Compound & Method & Remark & Result \\
\hline
crystalline Nb$_3$AlN$_4$ electrode on a-ZrO$_2$ & r²SCAN with HSE06 band edges & a learned potential made the glass; doubtful & φ$_{Bp}$ 4.267 eV \\
P21/c Ag2SiS3(10-1) on P63/mmc BN(0001) & r²SCAN+rVV10 with HSE06 band edges & - & valence band lineup (Ag$_2$SiS$_3$ measured from BN) 0.47 eV; conduction band lineup (Ag$_2$SiS$_3$ measured from BN) -2.54 eV \\
Ho$_2$O$_2$Se(01-11) (P-3m1) with a CaP(10-10) (P-62m) overlayer & r²SCAN+rVV10 & - & interface separation energy 1.20 J/m2; shortest film–substrate distance 2.31 Å; interface dipole -0.55 eV \\
HfRu/4H-SiC(0001) Schottky contact & r²SCAN & - & interfacial energy 2.10 J/m2 \\